Computed values

At the DFT-r2SCAN level, Hf2In3Mg3 (Pmmm) shows an average imaginary part of the interband relative permittivity (800–2500 nm) of 21. According to DFT-r2SCAN, Al5Pd2 (C2/c) has an average imaginary part of the interband relative permittivity (800–2500 nm) of 32. At the DFT-r2SCAN level, ScZr2Ru4Ga (R-3m) shows an average imaginary part of the interband relative permittivity (800–2500 nm) of 37. According to DFT-r2SCAN, Ba2Ga3Sn (Fmmm) has an average imaginary part of the interband relative permittivity (800–2500 nm) of 18. At the DFT-r2SCAN level, InPtZn2 (P63/mmc) shows an average imaginary part of the interband relative permittivity (800–2500 nm) of 18. At the DFT-r2SCAN level, CP3Sc8Te4 (R-3m) shows an average imaginary part of the interband relative permittivity (800–2500 nm) of 5.0. At the DFT-r2SCAN level, Co4MnZn2 (Cmmm) shows an average imaginary part of the interband relative permittivity (800–2500 nm) of 35. At the DFT-r2SCAN level, MnSiZr (P-62m) shows an average imaginary part of the interband relative permittivity (800–2500 nm) of 32. According to DFT-r2SCAN, ScHfSi4 (Amm2) has an average imaginary part of the interband relative permittivity (800–2500 nm) of 29. At the DFT-r2SCAN level, ScVSi (P4/nmm) shows an average imaginary part of the interband relative permittivity (800–2500 nm) of 24. At the DFT-r2SCAN level, LaRh2IrB (P4/mmm) shows an average imaginary part of the interband relative permittivity (800–2500 nm) of 15. At the DFT-r2SCAN level, Rh3ZnGa2 (P4/mmm) shows an average imaginary part of the interband relative permittivity (800–2500 nm) of 17. According to DFT-r2SCAN, L10 AuCu (P4/mmm) has an average imaginary part of the interband relative permittivity (800–2500 nm) of 6.4. At the DFT-r2SCAN level, AgPd2Zn2 (P4/mbm) shows an average imaginary part of the interband relative permittivity (800–2500 nm) of 26. According to DFT-r2SCAN, chromium germanium carbide (R-3m) has an average imaginary part of the interband relative permittivity (800–2500 nm) of 32. According to DFT-r2SCAN, Ba2IrZn2 (C2/m) has an average imaginary part of the interband relative permittivity (800–2500 nm) of 26. According to DFT-r2SCAN, Ca3PdPt6B2 (R-3m) has an average imaginary part of the interband relative permittivity (800–2500 nm) of 43. According to DFT-r2SCAN, AlAu2 (Cmc21) has an average imaginary part of the interband relative permittivity (800–2500 nm) of 61. According to DFT-r2SCAN, N4YZr3 (Pm-3m) has an average imaginary part of the interband relative permittivity (800–2500 nm) of 4.2. According to DFT-r2SCAN, Fe6PdRh (Cmmm) has an average imaginary part of the interband relative permittivity (800–2500 nm) of 42. At the DFT-r2SCAN level, ZrFeBC (P4/nmm) shows an average imaginary part of the interband relative permittivity (800–2500 nm) of 41. At the DFT-r2SCAN level, TaWSi4 (C2/m) shows an average imaginary part of the interband relative permittivity (800–2500 nm) of 14. According to DFT-r2SCAN, B2Nb2Ru5Zr (Cmmm) has an average imaginary part of the interband relative permittivity (800–2500 nm) of 16. At the DFT-r2SCAN level, AuPdPt4 (P4/mmm) shows an average imaginary part of the interband relative permittivity (800–2500 nm) of 60. At the DFT-r2SCAN level, Ga9Mg2Sr3 (Immm) shows an average imaginary part of the interband relative permittivity (800–2500 nm) of 30. According to DFT-r2SCAN, Ir6TiZr5 (C2/m) has an average imaginary part of the interband relative permittivity (800–2500 nm) of 34. At the DFT-r2SCAN level, NiRu5Sc6 (Immm) shows an average imaginary part of the interband relative permittivity (800–2500 nm) of 17. According to DFT-r2SCAN, PrFe2Ge2 (I4/mmm) has an average imaginary part of the interband relative permittivity (800–2500 nm) of 27. According to DFT-r2SCAN, CuMgPd4 (C2/m) has an average imaginary part of the interband relative permittivity (800–2500 nm) of 28. At the DFT-r2SCAN level, BGeTa2 (P63/mmc) shows an average imaginary part of the interband relative permittivity (800–2500 nm) of 19. At the DFT-r2SCAN level, La2InGa3 (Fmmm) shows an average imaginary part of the interband relative permittivity (800–2500 nm) of 17. According to DFT-r2SCAN, LaY2Pt4 (Immm) has an average imaginary part of the interband relative permittivity (800–2500 nm) of 29.